With DFT-HSE06, we obtain for Ge3Si5 [Pmma] a computed band gap of 0.76 eV.